Simulation summary

Compound, Symmetry, Case, Theory, Remark, Result, experiment
ordered YTe₀.₅Se₀.₅, P4mm, "neutral vacant Y site (Va_{Y}) (next to 4 Se and 2 Te), 32 atoms per supercell, pure elements as reference", HSE, doubtful: it includes the strain energy of another functional's geometry, E_f 1.08 eV, -
antiperovskite Ni₃ZnC, -, "Al-on-Zn substitution (Al_{Zn}), 1/8 substitution", optB86b-vdW, doubtful: it includes the strain energy of another functional's geometry, substitutional energy -0.88 eV, -
Nb2NiGe2, C2/m, "(100) surface, 12.8 Å film", HSE12s, doubtful: it includes the strain energy of another functional's geometry, surface energy per unit area 2.07 J m⁻², -
B2 PdAl, Pm-3m, "Ge substituting for Al, 1 in 16", HSE, doubtful: it includes the strain energy of another functional's geometry, substitutional energy 1.53 eV, -
TaMoN2, P-6m2, "(11-20) surface, 7.2 Å film", PET-OMAD-S (machine-learned potential), -, surface energy per unit area 2.55 J m⁻², -
Li2SrSnSe4, I-42m, "(100) surface, 10.5 Å film", rev-vdW-DF2, -, electron affinity χ 4.39 eV, -
TaZn₃, P4/mmm, "Cu-on-Zn substitution (Cu_{Zn}) (next to 4 Ta and 8 Zn), 1/24 substitution", HISS, -, mean density of states in a window of roughly ±0.4 eV centred on E_F 0.192 states/eV per atom, -
Ca₂Ni, Cmcm, "(001) slab, slab thickness = 9.9 Å", HSE, -, computed bandgap 0.00 eV, -
ordered Mg₀.₅Zn₀.₅O, P4̄2₁m, "neutral vacant O site (Va_{O}) (next to 1 Mg and 3 Zn), 32 atoms per supercell, pure elements as reference", HSE, -, E_f 4.50 eV, -
Mg₂CdTeO₆, R3, "neutral vacant Te site (Va_{Te}), simulation box of 40 atoms", TM, -, total spin magnetic moment of the cell 6 μB; largest single-site spin moment (m_max) 0.700 μB, -
ordered Sr₀.₅Ca₀.₅CrO₄, I4̄m2, "(100) slab, slab thickness = 3.7 Å", HSE, -, computed direct band gap 4.647 eV, -
Ti₄InC₂P, P6̄m2, "(112̄0) slab, slab thickness = 7.8 Å", DFT-LDA, doubtful: it includes the strain energy of another functional's geometry, surface energy per unit area 2.54 J m⁻², -
ordered In₀.₈Al₀.₂As₀.₆Sb₀.₄, P1, "Hf-on-In substitution (Hf_{In}) (site 2 of 4), 1/12 substitution", DFT-LDA, "doubtful: the moment doesn't fit the electron count, so bands are partly filled on this k-mesh", total spin magnetic moment of the cell 0.551 μB; largest single-site spin moment (m_max) 0.294 μB, -
ZnVO₃, Cmcm, "(010) slab, slab thickness = 5.1 Å", HSEsol, -, electron affinity χ 4.10 eV, -
RaCa₂As₂, P3̄m1, "(112̄0) slab, slab thickness = 9.7 Å", HISS, doubtful: it includes the strain energy of another functional's geometry, surface energy per unit area 0.71 J m⁻², -
zinc diarsenide (ZnAs₂), I4₁22, "neutral Zn-on-As antisite defect (Zn_{As}), simulation box of 24 atoms", TPSS, -, computed width of the largest electronic gap close to E_F 0.308 eV; computed HOMO-LUMO energy gap ΔE_HL 0.000 eV, undoped ZnAs2 (P21/c): band gap = 0.92 eV